DFT results

Formula  Theory  Remark  Result
oxygen vacancy in amorphous indium–silicon oxide (In:Si atomic ratio 14:1)  DD-PBE0  a learned potential made the glass; not checked against measurements  inter-site standard deviation of the lowest single-step vacancy migration energy, charge +2 0.43 eV
H interstitial in amorphous In-Al-O (In:Al = 2:1)  HISS  a learned potential made the glass; not checked against measurements; in r2SCAN it would probably ionise first at some sites  standard deviation of the easiest single hop's barrier height over sites, for H hopping from metal to metal in charge state -1 0.36 eV
V_O defect in amorphous In-Mg-Zn oxide, In/Mg/Zn = 3/1/2  HSE06 (relaxed in HSE06)  a learned potential made the glass; not checked against measurements  inter-site standard deviation of the lowest single-step vacancy migration energy, charge +2 0.31 eV
interstitial H in amorphous In-Ga-Mg-O with an In:Ga:Mg atomic ratio of 1:1:1  HISS  a learned potential made the glass; not checked against measurements; only 9 of 18 sites gave a value; a larger cell would probably lower r2SCAN's barrier at some sites  σ over sites of the lowest single-hop barrier for metal-bonded H to hydroxyl, charge -1 0.61 eV
F_O defect in a-In-Ga-Zn-O with a cation ratio of In:Ga:Zn = 2:1:1  HSE06 (relaxed in HSE06)  a learned potential made the glass; not checked against measurements; a lower hop is often missed; one hop doesn't show how mobile it is  σ over sites of the minimum single-hop migration barrier, F at q = +1 0.63 eV
interstitial Cl in amorphous In-Ga-Zn-O with an In:Ga:Zn atomic ratio of 2:3:1  DD-PBE0  a learned potential made the glass; not checked against measurements; a lower hop is often missed; one hop doesn't show how mobile it is  σ over sites of the minimum single-hop migration barrier, Cl at q = -1 0.55 eV
an O vacancy in amorphous Ga-Zn oxide (Ga:Zn = 1:1)  HSE06 (relaxed in HSE06)  a learned potential made the glass; not checked against measurements  inter-site standard deviation of the lowest single-step vacancy migration energy, charge +2 0.43 eV
F_O defect in a-In-Ga-Zn-O with a cation ratio of In:Ga:Zn = 3:1:2  DD-PBE0  a learned potential made the glass; not checked against measurements; a lower hop is often missed; one hop doesn't show how mobile it is; the sites that gave a value needn't be typical  σ over sites of the minimum single-hop migration barrier, F at q = +1 0.53 eV
interstitial H in amorphous In-Y oxide (In:Y = 5:1)  HISS  a learned potential made the glass; not checked against measurements; in r2SCAN it would probably ionise first at some sites  standard deviation of the easiest single hop's barrier height over sites, for H hopping from metal to metal in charge state -1 0.40 eV